First-principles data

Ir4Ti3Sc in P4/mmm, tetragonal; DFT (r2SCAN); mean Bader charge (Sc) 1.60 e; mean Bader charge (Ti) 1.56 e; mean Bader charge (Ir) -1.57 e
CuPdCa2 in Fm-3m, cubic; DFT (r2SCAN); mean Bader charge (Ca) 1.31 e; mean Bader charge (Pd) -1.58 e; mean Bader charge (Cu) -1.04 e
Zr2YLa in P4mm, tetragonal; DFT (r2SCAN); mean Bader charge (La) 0.40 e; mean Bader charge (Y) 0.77 e; mean Bader charge (Zr) -0.59 e
Sn4InMg3 in P4/mmm, tetragonal; DFT (r2SCAN); mean Bader charge (Mg) 1.47 e; mean Bader charge (In) -0.14 e; mean Bader charge (Sn) -1.07 e
iron(II,III) sulfide (Fe3S4) in P-1, triclinic; DFT (r2SCAN); mean Bader charge (Fe) 0.99 e; mean Bader charge (S) -0.74 e
ordered Sr2NBr0.2Cl0.8 in R-3m, rhombohedral; DFT (r2SCAN); mean Bader charge (Sr) 1.44 e; mean Bader charge (N) -2.01 e; mean Bader charge (Br) -0.84 e; mean Bader charge (Cl) -0.87 e
Ba2Ir2Zn3Ga in Cm; DFT (r2SCAN); mean Bader charge (Ba) 1.20 e; mean Bader charge (Ir) -1.38 e; mean Bader charge (Zn) 0.08 e; mean Bader charge (Ga) 0.12 e
Nb2Po4OCl10 in P-1; r²SCAN+rVV10; mean Bader charge (Nb) 2.55 e; mean Bader charge (Po) 0.44 e; mean Bader charge (O) -1.05 e; mean Bader charge (Cl) -0.58 e
VPb2O2F5 in P-1, triclinic; DFT (r2SCAN); mean Bader charge (Pb) 1.63 e; mean Bader charge (V) 2.37 e; mean Bader charge (O) -0.92 e; mean Bader charge (F) -0.76 e
InNdCs2Cl6 in P21/c, monoclinic; r²SCAN+rVV10; mean Bader charge (Cs) 0.88 e; mean Bader charge (Nd) 2.14 e; mean Bader charge (In) 0.81 e; mean Bader charge (Cl) -0.78 e
CoFe5 in P4/mmm, tetragonal; DFT (r2SCAN); mean Bader charge (Fe) 0.05 e; mean Bader charge (Co) -0.26 e
ZnCuP2O7 in P-1, triclinic; r²SCAN+U; mean Bader charge (Cu) 1.34 e; mean Bader charge (Zn) 1.48 e; mean Bader charge (P) 3.89 e; mean Bader charge (O) -1.52 e
Rh7Er4Ge6 in Im-3m, cubic; DFT (r2SCAN); mean Bader charge (Er) 1.69 e; mean Bader charge (Rh) -0.76 e; mean Bader charge (Ge) -0.25 e
AlGa3Ca3 in C2/m, monoclinic; DFT (r2SCAN); mean Bader charge (Ca) 1.34 e; mean Bader charge (Ga) -1.50 e; mean Bader charge (Al) 0.49 e
SrIn5Ga in P4/mmm; DFT (r2SCAN); mean Bader charge (Sr) 1.28 e; mean Bader charge (In) -0.19 e; mean Bader charge (Ga) -0.31 e
Ba2LuInSe5 in Cmc21; r²SCAN+rVV10; mean Bader charge (Ba) 1.46 e; mean Bader charge (Lu) 1.91 e; mean Bader charge (In) 1.10 e; mean Bader charge (Se) -1.19 e
Ag2ZnAl3 in P4/mmm; DFT (r2SCAN); mean Bader charge (Ag) -0.70 e; mean Bader charge (Zn) -0.37 e; mean Bader charge (Al) 0.59 e
RhSc3O in Cmcm, orthorhombic; DFT (r2SCAN); mean Bader charge (Sc) 1.41 e; mean Bader charge (Rh) -2.57 e; mean Bader charge (O) -1.54 e
SnHfRh2 in I4/mmm, tetragonal; DFT (r2SCAN); mean Bader charge (Rh) -0.98 e; mean Bader charge (Hf) 1.69 e; mean Bader charge (Sn) 0.28 e
Li2CmMo4PoO16 in P-4, tetragonal; DFT (r2SCAN); mean Bader charge (Li) 0.94 e; mean Bader charge (Cm) 2.26 e; mean Bader charge (Mo) 2.70 e; mean Bader charge (Po) 2.51 e; mean Bader charge (O) -1.09 e
Ga6Mg2Ca in Immm, orthorhombic; DFT (r2SCAN); mean Bader charge (Ca) 1.41 e; mean Bader charge (Mg) 1.58 e; mean Bader charge (Ga) -0.76 e
ZnPt3Pd in P21/m, monoclinic; DFT (r2SCAN); mean Bader charge (Pd) 0.01 e; mean Bader charge (Pt) -0.23 e; mean Bader charge (Zn) 0.68 e
HfCoBN in P4/nmm; DFT (r2SCAN); mean Bader charge (Hf) 2.14 e; mean Bader charge (Co) -0.28 e; mean Bader charge (B) 0.20 e; mean Bader charge (N) -2.06 e
CrCaAs2O7 in P21/c, monoclinic; r²SCAN+U; mean Bader charge (Ca) 1.68 e; mean Bader charge (Cr) 1.53 e; mean Bader charge (As) 2.84 e; mean Bader charge (O) -1.27 e
Au4Cu2Sr3 in C2/m, monoclinic; DFT (r2SCAN); mean Bader charge (Sr) 1.44 e; mean Bader charge (Cu) -0.23 e; mean Bader charge (Au) -0.96 e
Ba3SrSn4O12 in Pmmm; DFT (r2SCAN); mean Bader charge (Ba) 1.58 e; mean Bader charge (Sr) 1.65 e; mean Bader charge (Sn) 2.60 e; mean Bader charge (O) -1.40 e
Tl5I5Br in C2/m, monoclinic; r²SCAN+rVV10; mean Bader charge (Tl) 0.62 e; mean Bader charge (I) -0.49 e; mean Bader charge (Br) -0.64 e
WMoNi2 in Pm; DFT (r2SCAN); mean Bader charge (W) 0.38 e; mean Bader charge (Mo) 0.44 e; mean Bader charge (Ni) -0.41 e
Cr2AcRbO8 in P-3m1, trigonal; DFT (r2SCAN); mean Bader charge (Rb) 0.91 e; mean Bader charge (Cr) 2.21 e; mean Bader charge (Ac) 2.43 e; mean Bader charge (O) -0.97 e
barium metaphosphate (BaP2O6) in P21/c, monoclinic; DFT (r2SCAN); mean Bader charge (Ba) 1.73 e; mean Bader charge (P) 3.86 e; mean Bader charge (O) -1.58 e
InZn4Cu15 in P4/mmm, tetragonal; DFT (r2SCAN); mean Bader charge (Cu) -0.09 e; mean Bader charge (Zn) 0.23 e; mean Bader charge (In) 0.37 e
GaAuBa2 in P21/m, monoclinic; DFT (r2SCAN); mean Bader charge (Ba) 1.12 e; mean Bader charge (Au) -1.40 e; mean Bader charge (Ga) -0.84 e